DFT results

La<sub>3</sub>Al (space group Pm-3m) by AM05 → DOS near E<sub>F</sub> (about ±0.2 eV) 1.276 states/eV per atom
Nb<sub>6</sub>NiPt (space group Pm-3) by WC → DOS near E<sub>F</sub> (about ±0.2 eV) 1.170 states/eV per atom
WCoPt (space group Imm2), +2% uniaxial strain along [010], other dimensions held by DFT-LDA → DOS near E<sub>F</sub> (about ±0.2 eV) 0.806 states/eV per atom, average v<sub>F</sub> 3.970 10⁵ m/s, elastic strain energy 6.971 meV atom⁻¹, uniaxial stress (tension positive) 8.421 GPa
FeCo2AlC (space group P4/mmm), +2% biaxial strain in the (100) plane, other dimensions held by r2SCAN meta-GGA → DOS near E<sub>F</sub> (about ±0.2 eV) 0.480 states/eV per atom, degree of spin polarisation around E<sub>F</sub> -28.79 %, maximum local spin moment 2.264 Bohr magnetons, elastic strain energy 12.63 meV atom⁻¹, average in-plane normal stress (+ tensile, − compressive) 8.959 GPa
CaCuAg (space group Imma) by vdW-DF3-opt1 → DOS near E<sub>F</sub> (about ±0.2 eV) 0.602 states/eV per atom
Mg3Pt2Au (space group P4/mmm) by r2SCAN meta-GGA → DOS near E<sub>F</sub> (about ±0.2 eV) 0.238 states/eV per atom
stannite Ag<sub>2</sub>CoSnS<sub>4</sub> by AM05 (remark: not the ground state) → DOS near E<sub>F</sub> (about ±0.2 eV) 0.428 states/eV per atom, degree of spin polarisation around E<sub>F</sub> -94.68 %, maximum local spin moment 2.138 Bohr magnetons
Ta4W2Mo3 (space group P-3m1) by HSE03 → DOS near E<sub>F</sub> (about ±0.2 eV) 0.573 states/eV per atom
HfPdAgSi<sub>2</sub> (space group I-4m2), in the unit cell of HfPdCuSi<sub>2</sub> by r2SCAN meta-GGA → DOS near E<sub>F</sub> (about ±0.2 eV) 0.261 states/eV per atom, Drude ħω_p (rms average over x, y and z) 4.725 eV, basal-plane Drude plasma energy ħω_p 4.592 eV, ħω_p,c 4.982 eV, orientationally averaged ρλ figure of merit 15.08 10⁻¹⁶ Ω m², in-plane ρ<sub>0</sub> × λ (⊥ c) 16.06 10⁻¹⁶ Ω m²
Ta<sub>2</sub>Co<sub>3</sub>Cu (space group R-3m), +4.5% [0001]/[1-100] shear strain by r2SCAN meta-GGA → DOS near E<sub>F</sub> (about ±0.2 eV) 0.911 states/eV per atom, elastic strain energy 8.546 meV atom⁻¹, shear stress σ<sub>s</sub> 4.910 GPa
ScZn<sub>2</sub>Sb (space group I4/mmm) by HISS → DOS near E<sub>F</sub> (about ±0.2 eV) 0.465 states/eV per atom, average v<sub>F</sub> 7.664 10⁵ m/s
ScPdSn (space group F-43m), in the unit cell of ScNiSn by DFT (PBEsol) → DOS near E<sub>F</sub> (about ±0.2 eV) 0.889 states/eV per atom, average v<sub>F</sub> 3.468 10⁵ m/s, Drude ħω_p (rms average over x, y and z) 4.410 eV, orientationally averaged ρλ figure of merit 10.71 10⁻¹⁶ Ω m²